Calculated properties

Hf4CO (space group No. 109) by r²SCAN+rVV10 → enthalpy of formation -1.34 eV atom⁻¹
ScAlTa2O8 (space group No. 3) by PBEsol → V/N 10.8 A^3/atom
CdZn2SeTe2 (space group P3m1) by r2SCAN → bulk modulus K 49 GPa
La2FeCoO6 (space group R-3), -1.5% uniaxial strain along [0001] by PBEsol → net magnetic moment μ 0.50 μB/atom
CGeSi3 (space group No. 12), external pressure of 4 GPa by BLYP → near-Fermi-level density of states (DOS, window half-width ≈ 0.2 eV) 0.111 states/eV per atom
GeZnO2 (space group No. 99) by r²SCAN+rVV10 → density ρ 4.886 g/cc, ⟨dNN⟩ 2.024 angstrom, unit-cell parameter a 3.774 angstrom, length of lattice vector c 12.17 angstrom, average distance from the Ge site to its 4 nearest neighbors 2.099 angstrom
Co2Pt4AuCu (space group P4mm), +1.5% biaxial strain in the (110) plane by HSE06 → near-Fermi-level density of states (DOS, window half-width ≈ 0.2 eV) 0.363 states/eV per atom, spin polarization near the Fermi level -28.36 %, maximum local spin moment 2.431 Bohr magnetons
PbSnSTe (space group No. 10) by PET-OMAD-S (machine-learned potential) → bulk modulus K 47 GPa
Pb3Mg2Se5 (space group No. 166) by mBEEF (remark: doubtful: it includes the strain energy of another functional's geometry) → enthalpy of formation -0.80 eV atom⁻¹
C3NH5I, isolated sheet, in the C3NH5Br lattice by HSE06 (remark: doubtful: two programs disagree under PBEsol) → conduction-band effective mass 4.93 m_0
Ca2MoO5 (space group No. 107) by DD-r²SCANH → calculated Eg 6.48 eV
PbGeAs2O8 (space group No. 12) by r2SCAN → average distance from the Pb site to its 10 nearest neighbors 2.842 angstrom
CdNb2O6 (space group No. 60) by r2SCAN → V/N 12.5 A^3/atom
Fe4Co3PdB4 (space group No. 38), under +3.6% shear between [100] and [010] by r2SCAN → net magnetic moment μ 1.11 μB/atom
Hf2SnSe6 (space group P-31m) by optB88-vdW → calculated Eg 0.00 eV
Mg6SnO8 (space group No. 225), under biaxial strain of -1.5% in the (001) plane by r2SCAN → strain energy 4.395 meV/atom, direction-averaged in-plane stress σip (positive for tension) -4.391 GPa